First-principles data

Calculations on hexagonal GeOsSc (space group P-62m, No. 189) (at the r2SCAN equilibrium geometry) with PBEsol + Boltzmann transport with a constant mean free path (remark: the same calculation in r2SCAN missed its lab check; may not be converged; so anisotropic that a polycrystal's value can lie far from the mean; numerically unsure, as it hardly conducts in one direction) yield an apparent carrier density from the size of the mean Hall coefficient at 295 K of 1.63 ×10²² cm⁻³. Calculations on LaAuAl (space group Pnma) (r2SCAN structure, axes b < c < a) with LAK + Boltzmann transport with a constant mean free path (remark: the same calculation in r2SCAN missed its lab check) yield an apparent carrier density from the size of the mean Hall coefficient at 295 K of 5.74 ×10²² cm⁻³ and a Hall mobility at 295 K per nm of mean free path of 0.601 cm²/(V s). Calculations on hexagonal GeLi2Zn (space group P63/mmc, No. 194) (at the r2SCAN equilibrium geometry) with PBEsol + Boltzmann transport with a constant mean free path (remark: the same calculation in r2SCAN missed its lab check; so anisotropic that a polycrystal's value can lie far from the mean) yield an apparent carrier density from the size of the mean Hall coefficient at 295 K of 0.991 ×10²² cm⁻³ and a Hall mobility at 295 K per nm of mean free path of 1.46 cm²/(V s). Calculations on half-Heusler CuMgSn (at the r2SCAN equilibrium geometry) with HSE06 + Boltzmann transport with a constant mean free path (remark: the same calculation in r2SCAN missed its lab check) yield an apparent carrier density from the size of the mean Hall coefficient at 295 K of 3.26 ×10²² cm⁻³ and a Hall mobility at 295 K per nm of mean free path of 1.79 cm²/(V s). Calculations on CGaV2 MAX phase (at the r2SCAN equilibrium geometry) with LAK + Boltzmann transport with a constant mean free path (remark: the same calculation in r2SCAN missed its lab check) yield an apparent carrier density from the size of the mean Hall coefficient at 295 K of 8.94 ×10²² cm⁻³ and a Hall mobility at 295 K per nm of mean free path of 0.587 cm²/(V s). With r²SCAN + SOC + Boltzmann transport with a constant mean free path, we obtain for hexagonal Hg (quicksilver) (space group P6/mmm, No. 191) (at the r2SCAN equilibrium geometry) (remark: the same calculation in r2SCAN missed its lab check; the lattice has imaginary phonons at 295 K in one or more functionals) an apparent carrier density from the size of the mean Hall coefficient at 295 K of 0.550 ×10²² cm⁻³ and a Hall mobility at 295 K per nm of mean free path of 3.85 cm²/(V s). Calculations on hexagonal BeHfSi (space group P63/mmc, No. 194) (at the r2SCAN equilibrium geometry) with LAK + Boltzmann transport with a constant mean free path (remark: the same calculation in r2SCAN missed its lab check) yield an apparent carrier density from the size of the mean Hall coefficient at 295 K of 1.38 ×10²² cm⁻³ and a Hall mobility at 295 K per nm of mean free path of 1.08 cm²/(V s). Calculations on LaCoSi3 (space group I4mm) (r2SCAN structure) with PBEsol + Boltzmann transport with a constant mean free path (remark: the same calculation in r2SCAN missed its lab check) yield an apparent carrier density from the size of the mean Hall coefficient at 295 K of 9.05 ×10²² cm⁻³ and a Hall mobility at 295 K per nm of mean free path of 0.387 cm²/(V s). With r²SCAN + SOC + Boltzmann transport with a constant mean free path, we obtain for tetragonal Hf2PdSb3 (space group P-4m2, No. 115) (at the r2SCAN equilibrium geometry) (remark: the same calculation in r2SCAN missed its lab check; so anisotropic that a polycrystal's value can lie far from the mean) an apparent carrier density from the size of the mean Hall coefficient at 295 K of 1.30 ×10²² cm⁻³ and a Hall mobility at 295 K per nm of mean free path of 2.26 cm²/(V s). Calculations on Zr3Al2 (space group P42/mnm) (r2SCAN structure) with r²SCAN + SOC + Boltzmann transport with a constant mean free path (remark: the same calculation in r2SCAN missed its lab check; so anisotropic that a polycrystal's value can lie far from the mean) yield an apparent carrier density from the size of the mean Hall coefficient at 295 K of 2.80 ×10²² cm⁻³ and a Hall mobility at 295 K per nm of mean free path of 1.31 cm²/(V s). Calculations on C15 Au2Pb (at the r2SCAN equilibrium geometry) with PBEsol + Boltzmann transport with a constant mean free path (remark: the same calculation in r2SCAN missed its lab check) yield an apparent carrier density from the size of the mean Hall coefficient at 295 K of 0.284 ×10²² cm⁻³ and a Hall mobility at 295 K per nm of mean free path of 5.31 cm²/(V s). Calculations on hexagonal Al3Ge2NiY3 (space group P-62m, No. 189) (at the r2SCAN equilibrium geometry) with PBEsol + Boltzmann transport with a constant mean free path (remark: the same calculation in r2SCAN missed its lab check) yield an apparent carrier density from the size of the mean Hall coefficient at 295 K of 32.5 ×10²² cm⁻³ and a Hall mobility at 295 K per nm of mean free path of 0.0889 cm²/(V s). With r²SCAN + Boltzmann transport with a constant mean free path, we obtain for tetragonal Au3GeSr (space group P4/nmm, No. 129) (at the r2SCAN equilibrium geometry) (remark: this method missed its lab check) an apparent carrier density from the size of the mean Hall coefficient at 295 K of 2.15 ×10²² cm⁻³ and a Hall mobility at 295 K per nm of mean free path of 2.04 cm²/(V s). Calculations on tetragonal Ge2Pd2Sr (space group I4/mmm, No. 139) (at the r2SCAN equilibrium geometry) with r²SCAN + Boltzmann transport with a constant mean free path (remark: this method missed its lab check; the bands' parts of the mean Hall coefficient nearly cancel, so unequal scattering could change even its sign) yield an apparent carrier density from the size of the mean Hall coefficient at 295 K of 16.1 ×10²² cm⁻³ and a Hall mobility at 295 K per nm of mean free path of 0.344 cm²/(V s). Calculations on hexagonal CaZn2 (space group P63/mmc, No. 194) (at the r2SCAN equilibrium geometry) with r²SCAN + Boltzmann transport with a constant mean free path (remark: this method missed its lab check) yield an apparent carrier density from the size of the mean Hall coefficient at 295 K of 3.18 ×10²² cm⁻³ and a Hall mobility at 295 K per nm of mean free path of 1.32 cm²/(V s). Calculations on trigonal HgPt2Se3 (space group P-3m1, No. 164) (at the r2SCAN equilibrium geometry) with HSE06 + Boltzmann transport with a constant mean free path (remark: the same calculation in r2SCAN missed its lab check; this method found a gap on its coarse mesh, which may be false) yield an apparent carrier density from the size of the mean Hall coefficient at 295 K of 0.270 ×10²² cm⁻³ and a Hall mobility at 295 K per nm of mean free path of 2.83 cm²/(V s).